Simulation summary

Calculations on Ba2TmInSe5 in Cmc21 (at 600 K) with r2SCAN+rVV10 yield a median speed (heat carriers along the best direction) of 1.3 km/s and a median lifetime (heat carriers along the best direction) of 5.2 ps. Calculations on OsY4Br4 in C2/c (at a temperature of 300 K) with r2SCAN+rVV10 yield a median speed (heat carriers along the best direction) of 1.6 km/s and a median lifetime (heat carriers along the best direction) of 9.3 ps. With r2SCAN, we obtain for MgSiO3 in Pbcn (at 600 K) a median speed (heat carriers along the best direction) of 3.4 km/s and a median lifetime (heat carriers along the best direction) of 0.88 ps. Calculations on ErBi2O4Cl in P4/mmm (at 600 K) with r2SCAN yield a median speed (heat carriers along the best direction) of 2.1 km/s and a median lifetime (heat carriers along the best direction) of 5.0 ps.